Computed values

When SnAu₁₄Mn (P4/mmm) is calculated with MACE-MPA-0 (machine-learned potential), the lowest optical phonon frequency at Γ (imaginary shown as negative) is 38.75 cm^-1.
When ScPd2Co (P4/mmm) is calculated with GGA-PBEsol, the lowest optical phonon frequency at Γ (imaginary shown as negative) is 132.2 cm^-1.
We ran GGA-PBEsol on TaMo15 (Pm-3m) and found that its lowest optical phonon frequency at Γ (imaginary shown as negative) is 132.5 cm^-1.
We ran SevenNet-l3i5+D3(BJ) (machine-learned potential) on ZrPbIn₂O₆ (R3) and found that its lowest optical phonon frequency at Γ (imaginary shown as negative) is 79.70 cm^-1.
When TiAg₂MgSe₄ (I-4) is calculated with GGA-PBEsol, the lowest optical phonon frequency at Γ (imaginary shown as negative) is 22.76 cm^-1.
We ran PET-OMat-S (machine-learned potential) on Cu₂HfK₂S₄ (C2/m) and found that its lowest optical phonon frequency at Γ (imaginary shown as negative) is 57.83 cm^-1.
When p-chloranil (C₆Cl₄O₂) (at 1.5 GPa) is calculated with HSE06+D3(BJ), the lowest optical phonon frequency at Γ (imaginary shown as negative) is 24.47 cm^-1.
We ran r²SCAN on MgHgSeTe (R3m) and found that its lowest optical phonon frequency at Γ (imaginary shown as negative) is 24.24 cm^-1.
We ran GGA-PBEsol on Cu2HgGeS3Se (Cm) and found that its lowest optical phonon frequency at Γ (imaginary shown as negative) is 39.57 cm^-1.
We ran MACE-MPA-0 (machine-learned potential) on plutonium(III) oxysulfide (Pu₂O₂S) (P-3m1) (+1.6% uniaxial strain along [0001]) and found that its lowest optical phonon frequency at Γ (imaginary shown as negative) is 70.65 cm^-1.
We ran r²SCAN on cadmium monoxide (CdO) (Fm-3m) (+1.5% uniaxial strain along [001]) and found that its lowest optical phonon frequency at Γ (imaginary shown as negative) is 227.7 cm^-1.
We ran r²SCAN on Lu₄AsP₃ (Pm-3m) and found that its lowest optical phonon frequency at Γ (imaginary shown as negative) is 83.15 cm^-1.
We ran r2SCAN+D3(BJ) on C₁₀H₆S₂ (P-1) (at 3 GPa) and found that its lowest optical phonon frequency at Γ (imaginary shown as negative) is 54.80 cm^-1.
When Cu₄Pt₅Ni (P4/mmm) is calculated with PET-OMat-S (machine-learned potential), the lowest optical phonon frequency at Γ (imaginary shown as negative) is 38.76 cm^-1.
We ran GGA-PBEsol on PbSnIn₂Ag₈Sb₄ (Cmmm) and found that its lowest optical phonon frequency at Γ (imaginary shown as negative) is -36.56 cm^-1.
We ran SevenNet-0+D3(BJ) (machine-learned potential) on C₄H₂N₂O₄ (P2₁/c) (at 4.5 GPa) and found that its lowest optical phonon frequency at Γ (imaginary shown as negative) is 109.7 cm^-1.
When valentinite (diantimony trioxide) (-1.5% uniaxial strain along [001]) is calculated with GGA-PBEsol, the lowest optical phonon frequency at Γ (imaginary shown as negative) is 30.42 cm^-1, the relative permittivity ε_r (electronic contribution, averaged over directions) is 5.756 and the directionally averaged long-wavelength refractive index is 2.399. Measurements on unstrained Sb2O3 (valentinite, Pccn) find a refractive index of 2.35 (at 589 nm, anisotropic crystal).
We ran GGA-PBEsol on Ta5Ti3 (Im-3m) (on the lattice of Ta5W3) and found that its lowest optical phonon frequency at Γ (imaginary shown as negative) is 24.11 cm^-1.
When CoPdGe2Si2 (R-3m) is calculated with MACE-MPA-0 (machine-learned potential), the lowest optical phonon frequency at Γ (imaginary shown as negative) is 50.23 cm^-1.
We ran GGA-PBEsol on Sc5BiTe4 (Immm) and found that its lowest optical phonon frequency at Γ (imaginary shown as negative) is -25.89 cm^-1.
When C₁₈H₈N₄O₂ (C2/m) (at 4 GPa) is calculated with rVV10, the lowest optical phonon frequency at Γ (imaginary shown as negative) is 66.17 cm^-1.
We ran rVV10 on C₁₆H₁₂N₈Se₂ (P-1) and found that its lowest optical phonon frequency at Γ (imaginary shown as negative) is 49.13 cm^-1.
When SrGeS₃ (Pm-3m) is calculated with DFT-LDA, the lowest optical phonon frequency at Γ (imaginary shown as negative) is -82.94 cm^-1.
We ran SevenNet-l3i5 (machine-learned potential) on TlZnN₃O₆ (R3) and found that its lowest optical phonon frequency at Γ (imaginary shown as negative) is 50.46 cm^-1.
We ran GGA-PBEsol on LaPtSn2Si (I4mm) and found that its lowest optical phonon frequency at Γ (imaginary shown as negative) is 69.50 cm^-1.
When Ni₂Co₂Ir (C2/m) is calculated with PET-OMat-S (machine-learned potential), the lowest optical phonon frequency at Γ (imaginary shown as negative) is 128.2 cm^-1.
We ran MACE-MPA-0 (machine-learned potential) on BaSr5O6 (C2/m) and found that its lowest optical phonon frequency at Γ (imaginary shown as negative) is 86.60 cm^-1.
We ran GGA-PBEsol on TiHfN₂O (I4mm) and found that its lowest optical phonon frequency at Γ (imaginary shown as negative) is 174.2 cm^-1.
When MgLa₄Sr (P4/mmm) is calculated with r²SCAN, the lowest optical phonon frequency at Γ (imaginary shown as negative) is 37.33 cm^-1.
When MnTiMoCo (P4mm) is calculated with PET-OMat-S (machine-learned potential), the lowest optical phonon frequency at Γ (imaginary shown as negative) is 154.7 cm^-1.
When Bi₂AuZr₆ (P-62m) is calculated with vdW-DF-cx, the lowest optical phonon frequency at Γ (imaginary shown as negative) is 74.33 cm^-1.
We ran SevenNet-l3i5 (machine-learned potential) on GeSiO₄ (F-43m) and found that its lowest optical phonon frequency at Γ (imaginary shown as negative) is -123.2 cm^-1.